First-principles data

Compound	Case	Method	Remark	Heat of reaction at 298 K (ΔH) [eV]
reaction 2 Ni(iPr-amd)2(g) + 7 AlI3(g) + 13/2 H2(g) → Ni2Al3(s) + 4 Al(iPr-amd)I2(g) + 13 HI(g)	iPr-amd: N,N'-diisopropylacetamidinate	ωB97M-V with measured sublimation enthalpies and rev-vdW-DF2's formation energy of the solid	this method missed its lab check	-1.62
the reaction Ir(hfac)(CO)2(g) + 1/2 Si2H6(g) → Ir(s) + SiH3OC(CF3)(CHC(CF3)(O))(g) + 2 CO(g)	hfac: hexafluoroacetylacetonate	ωB97M(2) with measured sublimation enthalpies	the same calculation in ωB97M-V missed its lab check	0.78
the reaction Mo(N(CH3)2)4(g) + 2 SiH3CH3(g) → MoSi2(s) + 4 CH3NCH2(g) + 5 H2(g) + 2 CH3(g)	-	CCSD(T) with measured sublimation enthalpies and rev-vdW-DF2's formation energy of the solid	-	4.14
tungsten film growth reaction W(CO)₆(g) + 4 CH₃CH₂OH(g) → W(s) + 6 CH₃CHO(g) + 2 CO₂(g)	-	CCSD(T) with measured sublimation enthalpies	-	1.14
reaction 5 MoCl5(g) + 34/3 SiH3CH3(g) → Mo5Si3(s) + 25/3 SiCl3CH3(g) + 31/2 H2(g) + 3 CH4(g)	-	ωB97M-V with measured sublimation enthalpies and rev-vdW-DF2's formation energy of the solid	this method missed its lab check	-31.97
reaction Ti(C6H6)2(g) + 2 SiCl4(g) + 7 H2(g) → TiSi2(s) + C6H6(g) + 3 C2H4(g) + 8 HCl(g)	-	CCSD(T) with measured sublimation enthalpies and rev-vdW-DF2's formation energy of the solid	-	4.92
reaction MoOCl4(g) + 4/7 (CH3)2NNH2(g) → Mo(s) + 4/7 HCN(g) + 4/7 CO(g) + 2/7 N2(g) + 3/14 O2(g) + 4 HCl(g)	-	ωB97M(2) with measured sublimation enthalpies	the same calculation in ωB97M-V missed its lab check	1.79
reaction Ni(Me-amd)2(g) + 4 NH3(g) → Ni(s) + 8 HCN(g) + 11 H2(g)	Me-amd: N,N'-dimethylacetamidinate	CCSD(T) with measured sublimation enthalpies	-	11.56
reaction Ti(N(CH3)2)4(g) + SiH3N(CH3)2(g) → TiSi(s) + HN(CH3)2(g) + 4 CH3NCH2(g) + 3 H2(g)	-	CCSD(T) with measured sublimation enthalpies and rev-vdW-DF2's formation energy of the solid	-	4.48
reaction Ni(CH2CHCH2)2(g) + 3 Al(CH3)3(g) → NiAl(s) + 2 Al(CH2CHCH2)(CH3)2(g) + 5/4 C2H4(g) + 5/2 CH4(g)	-	ωB97M-V with measured sublimation enthalpies and rev-vdW-DF2's formation energy of the solid	this method missed its lab check	-2.86
reaction Cu(hfac)2(g) + 21/4 O3(g) → Cu(s) + 5/2 CF4(g) + 7/4 CO2(g) + 23/4 CO(g) + 21/4 O2(g) + 2 HF(g)	hfac: hexafluoroacetylacetonate	ωB97M-V with measured sublimation enthalpies	this method missed its lab check	-20.38
reaction Ni(acac)2(g) + SiH3N(CH3)2(g) → NiSi(s) + 2 Hacac(g) + CH3NCH2(g) + H2(g)	Hacac: acetylacetone (enol), acac: acetylacetonate	ωB97M(2) with measured sublimation enthalpies and rev-vdW-DF2's formation energy of the solid	the same calculation in ωB97M-V missed its lab check	0.30
the reaction ScCp2Cl(g) + 5/2 SiH2Cl2(g) → ScSi(s) + 3/2 SiCl4(g) + 2 CpH(g) + 3/2 H2(g)	-	ωB97M-V with measured sublimation enthalpies and rev-vdW-DF2's formation energy of the solid	this method missed its lab check	1.65
reaction Rh(hfac)(CO)2(g) + 1/2 CH3OH(g) → Rh(s) + 1/2 Hhfac(g) + CF3CHO(g) + 1/4 C2H4(g) + 5/2 CO(g)	Hhfac: hexafluoroacetylacetone (enol), hfac: hexafluoroacetylacetonate	CCSD(T) with measured sublimation enthalpies	-	1.37
reaction Co(Me-amd)2(g) + 8/3 O3(g) → Co(s) + 4 CO2(g) + 4 HCN(g) + 7 H2(g)	Me-amd: N,N'-dimethylacetamidinate	ωB97M(2) with measured sublimation enthalpies	the same calculation in ωB97M-V missed its lab check	-16.71